{"formula": "K₂BiSbTe₄", "sg": "C2/m", "xc": "DFT (PBEsol)", "remark": "doubtful", "harmonic average of the effective mass of holes over crystal directions [mₑ]": 0.768}
{"formula": "Ga₃B₃N₅As", "sg": "Cm", "xc": "MACE-MPA-0 (machine-learned potential)", "remark": "without LO-TO splitting", "highest Γ-point phonon frequency [cm⁻¹]": 1187}
{"formula": "TiBiFe₂O₆", "sg": "R3", "case": "+3% biaxial strain parallel to (0001), zero out-of-plane strain", "xc": "DFT (PBEsol)", "remark": "doubtful", "strain energy [meV/atom]": 22.75}
{"formula": "SnGe₃O₈", "sg": "C2/m", "case": "uniaxial strain ∥ [001]: -1%", "xc": "DFT (LDA)", "V/N [Å³ per atom]": 9.8}
{"formula": "Al₂PAs", "sg": "Pmm2", "xc": "DFT (PBEsol)", "crystal density [g/cm³]": 3.062, "average nearest-neighbor distance [angstrom]": 2.406, "unit cell dimension a [angstrom]": 3.944, "lattice constant b [angstrom]": 3.944, "c lattice constant [angstrom]": 16.72}
{"formula": "PbSeO₃", "sg": "P2₁/m", "xc": "r2SCAN+rVV10", "calculated VBM–CBM gap [eV]": 3.29, "experiment": "band gap = 3.17 eV"}
{"formula": "cubic perovskite BaZrO₃", "xc": "DFT (PBE)", "lowest zone-centre optic mode frequency (negative when imaginary) [cm⁻¹]": 99.12}
{"formula": "NbMnFe₄", "sg": "P-6m2", "xc": "SevenNet-l3i5 (machine-learned potential)", "Hill shear modulus [GPa]": 73.83, "VRH Young's modulus [GPa]": 185.6, "C11 [GPa]": 215.8, "C12 [GPa]": 60.60, "C13 [GPa]": 81.90, "C33 [GPa]": 280.2}
{"formula": "Sc₂AlIn₃N₆", "sg": "P1", "case": "+1.5% biaxial strain parallel to (010), zero out-of-plane strain", "xc": "DFT (PBE)", "calculated minimum direct band gap [eV]": 1.562}
{"formula": "MnSe", "sg": "R-3m", "case": "+2% biaxial strain in the (0001) plane", "xc": "hybrid DFT (HSE06)", "net spin moment [μ_B/atom]": 0.00}
{"formula": "Fe4Ta2O9", "sg": "P1", "xc": "DFT (r2SCAN)", "maximum local spin moment [Bohr magnetons]": 3.640}
{"formula": "MoRuSi", "sg": "F-43m", "case": "in the MoCoSi lattice", "xc": "DFT (PBEsol)", "average nearest-neighbor distance [angstrom]": 2.377, "avg. NN distance at the Ru site (8 neighbors) [angstrom]": 2.377}